According to CCSD(T)//ωB97X-D3(BJ), gaseous SnH(NH2)3 (name: triamidohydridotin) (remark: not checked against measurements) has a vertical ionization energy of 9.15 eV and a first adiabatic ionization energy of 8.51 eV. According to ωB97M-V//ωB97X-D3(BJ), gaseous GeH3Me (name: methylgermane) (remark: not checked against measurements) has a vertical ionization energy of 11.25 eV and an AIE (cation is a loosely bound fragment complex) of 9.62 eV. According to ωB97M-V//ωB97X-D3(BJ), gaseous Ir(CO)(N2) (name: carbonyl(dinitrogen)iridium) (remark: not checked against measurements) has a vertical ionization energy of 8.22 eV and a first adiabatic ionization energy of 8.13 eV. According to B2GP-PLYP-D3(BJ)//ωB97X-D3(BJ), gaseous BeH2 (name: beryllium dihydride) (remark: not checked against measurements) has a vertical ionization energy of 11.88 eV and an AIE (cation is a loosely bound fragment complex) of 10.38 eV. At the ωB97M-V//ωB97X-D3(BJ) level, gaseous PbF4 (name: lead tetrafluoride) (remark: not checked against measurements) shows a vertical ionization energy of 14.81 eV, a first adiabatic ionization energy of 13.53 eV, an EA (vertical) of 3.22 eV, an electron affinity (adiabatic) of 4.01 eV and an anion vertical detachment energy of 4.83 eV. At the CCSD(T)//ωB97X-D3(BJ) level, gaseous thiophene shows a vertical ionization energy of 9.12 eV and a first adiabatic ionization energy of 8.84 eV. At the B2GP-PLYP-D3(BJ)//ωB97X-D3(BJ) level, gaseous Ga(tBu) (name: (tert-butyl)gallium) shows a vertical ionization energy of 7.13 eV. At the r2SCAN-D4//ωB97X-D3(BJ) level, gaseous styrene (remark: this method's mean absolute error is over its lab check's limit) shows a vertical ionization energy of 8.25 eV. At the PBE0-D3(BJ)//ωB97X-D3(BJ) level, gaseous WH2Cl (name: chlorodihydridotungsten) (remark: not checked against measurements) shows a vertical ionization energy of 8.61 eV, a first adiabatic ionization energy of 8.44 eV, an EA (vertical) of 1.10 eV, an electron affinity (adiabatic) of 1.54 eV and an anion vertical detachment energy of 2.14 eV. At the B2GP-PLYP-D3(BJ)//ωB97X-D3(BJ) level, gaseous GeCl3(NHMe) (name: trichloro(methylamino)germane) (remark: not checked against measurements) shows a vertical ionization energy of 9.86 eV, a first adiabatic ionization energy of 9.05 eV, an electron affinity (adiabatic) of 1.38 eV and an anion vertical detachment energy of 3.21 eV. According to PBE0-D3(BJ)//ωB97X-D3(BJ), gaseous TaO(OH)2 (name: dihydroxooxotantalum) (remark: not checked against measurements) has a vertical ionization energy of 8.32 eV, a first adiabatic ionization energy of 7.75 eV, an EA (vertical) of 0.94 eV, an electron affinity (adiabatic) of 1.05 eV and an anion vertical detachment energy of 1.17 eV. According to B2GP-PLYP-D3(BJ)//ωB97X-D3(BJ), gaseous ReO2F2 (name: difluorodioxorhenium) (remark: not checked against measurements) has a vertical ionization energy of 9.81 eV, a first adiabatic ionization energy of 9.04 eV, an EA (vertical) of 1.91 eV, an electron affinity (adiabatic) of 2.61 eV and an anion vertical detachment energy of 3.46 eV. At the CCSD(T)//ωB97X-D3(BJ) level, gaseous Ir(OAc) (name: (acetato)iridium) (remark: not checked against measurements; a ground state's spin is unsure; not a one-electron transition, so may not be a spectrum's first strong band) shows a vertical ionization energy of 8.08 eV. According to PBE0-D3(BJ)//ωB97X-D3(BJ), gaseous Ta(NtBu)(OH) (name: (tert-butylimido)(hydroxo)tantalum) (remark: not checked against measurements) has a vertical ionization energy of 6.62 eV, a first adiabatic ionization energy of 6.49 eV, an EA (vertical) of 0.64 eV, an electron affinity (adiabatic) of 0.82 eV and an anion vertical detachment energy of 1.32 eV. At the B2GP-PLYP-D3(BJ)//ωB97X-D3(BJ) level, gaseous SiF(NH2)3 (name: triaminofluorosilane) (remark: not checked against measurements) shows a vertical ionization energy of 9.50 eV and a first adiabatic ionization energy of 8.99 eV. According to CCSD(T)//ωB97X-D3(BJ), gaseous ZrCl(OMe) (name: chloro(methoxo)zirconium) (remark: not checked against measurements; a ground state's spin is unsure; not a one-electron transition, so may not be a spectrum's first strong band) has a vertical ionization energy of 6.84 eV. At the r2SCAN-D4//ωB97X-D3(BJ) level, gaseous SnMe3(SMe) (name: (methanethiolato)trimethyltin) (remark: not checked against measurements) shows a vertical ionization energy of 8.09 eV and a first adiabatic ionization energy of 7.88 eV. According to ωB97M-V//ωB97X-D3(BJ), gaseous ReO3Cl (name: chlorotrioxorhenium) (remark: not checked against measurements) has a vertical ionization energy of 12.30 eV, a first adiabatic ionization energy of 11.95 eV and an electron affinity (adiabatic) of 2.08 eV. At the ωB97M-V//ωB97X-D3(BJ) level, gaseous GeMe3(NEtMe) (name: (ethylmethylamino)trimethylgermane) (remark: not checked against measurements) shows a vertical ionization energy of 7.66 eV and a first adiabatic ionization energy of 7.14 eV. At the PBE0-D3(BJ)//ωB97X-D3(BJ) level, gaseous MoCl2Br (name: bromodichloromolybdenum) (remark: not checked against measurements) shows a vertical ionization energy of 9.04 eV, a first adiabatic ionization energy of 8.85 eV, an EA (vertical) of 1.85 eV, an electron affinity (adiabatic) of 2.48 eV and an anion vertical detachment energy of 3.10 eV. At the PBE0-D3(BJ)//ωB97X-D3(BJ) level, gaseous Si(iPr)F2 (name: difluoro(isopropyl)silicon) (remark: not checked against measurements) shows a vertical ionization energy of 8.58 eV, a first adiabatic ionization energy of 7.46 eV, an EA (vertical) of 0.90 eV and an anion vertical detachment energy of 2.08 eV. According to r2SCAN-D4//ωB97X-D3(BJ), gaseous PdCl2 (name: palladium dichloride) (remark: not checked against measurements) has a vertical ionization energy of 10.05 eV, a first adiabatic ionization energy of 10.03 eV, an electron affinity (adiabatic) of 3.69 eV and an anion vertical detachment energy of 3.90 eV. At the PBE0-D3(BJ)//ωB97X-D3(BJ) level, gaseous TeHMe (name: hydrido(methyl)tellurium) (remark: not checked against measurements) shows a vertical ionization energy of 8.32 eV and a first adiabatic ionization energy of 8.30 eV. According to PBE0-D3(BJ)//ωB97X-D3(BJ), gaseous ZrH2Cl (name: chlorodihydridozirconium) (remark: not checked against measurements; a structure keeps a stray imaginary mode) has a vertical ionization energy of 7.90 eV, a first adiabatic ionization energy of 7.48 eV and an EA (vertical) of 0.94 eV. According to B2GP-PLYP-D3(BJ)//ωB97X-D3(BJ), gaseous AlCl(OtBu) (name: (tert-butoxo)chloroaluminium) (remark: not checked against measurements) has a vertical ionization energy of 8.29 eV, an ionization energy (adiabatic, cation rearranged) of 7.00 eV, an EA (vertical) of 1.30 eV, an electron affinity (adiabatic) of 1.83 eV and an anion vertical detachment energy of 2.37 eV. According to B2GP-PLYP-D3(BJ)//ωB97X-D3(BJ), gaseous GaF(OH) (name: fluoro(hydroxo)gallium) (remark: not checked against measurements) has a vertical ionization energy of 9.54 eV, a first adiabatic ionization energy of 8.45 eV, an EA (vertical) of 1.94 eV, an electron affinity (adiabatic) of 2.44 eV and an anion vertical detachment energy of 2.92 eV. At the ωB97M-V//ωB97X-D3(BJ) level, gaseous Ru(iPrCp)2 (name: bis(isopropylcyclopentadienyl)ruthenium) shows a vertical ionization energy of 7.06 eV. According to PBE0-D3(BJ)//ωB97X-D3(BJ), gaseous Zn(OH) (name: hydroxozinc) (remark: not checked against measurements) has a vertical ionization energy of 8.78 eV, a first adiabatic ionization energy of 8.72 eV, an EA (vertical) of 1.37 eV, an electron affinity (adiabatic) of 1.47 eV and an anion vertical detachment energy of 1.58 eV. At the ωB97M-V//ωB97X-D3(BJ) level, gaseous Zr(OH)3 (name: trihydroxozirconium) (remark: not checked against measurements) shows a vertical ionization energy of 6.50 eV, a first adiabatic ionization energy of 6.32 eV, an EA (vertical) of 0.09 eV, an electron affinity (adiabatic) of 0.22 eV and an anion vertical detachment energy of 0.74 eV. According to PBE0-D3(BJ)//ωB97X-D3(BJ), gaseous Mo(C4H6)(CO)4 (name: (butadiene)tetracarbonylmolybdenum) (remark: not checked against measurements) has a vertical ionization energy of 7.70 eV, a first adiabatic ionization energy of 7.48 eV, an EA (vertical) of 0.59 eV, an adiabatic electron affinity (rearranged anion) of 1.05 eV and a vertical photodetachment energy of the anion in its rearranged form of 1.99 eV. At the PBE0-D3(BJ)//ωB97X-D3(BJ) level, gaseous NbCl4 (name: niobium tetrachloride) (remark: not checked against measurements) shows a vertical ionization energy of 8.03 eV, a first adiabatic ionization energy of 7.77 eV, an EA (vertical) of 2.16 eV, an electron affinity (adiabatic) of 2.55 eV and an anion vertical detachment energy of 2.93 eV. According to ωB97M-V//ωB97X-D3(BJ), gaseous InMe3(CO) (name: carbonyltrimethylindium) (remark: not checked against measurements) has a vertical ionization energy of 8.90 eV, a first adiabatic ionization energy of 7.90 eV, an electron affinity (adiabatic) of 0.38 eV and an anion vertical detachment energy of 1.35 eV.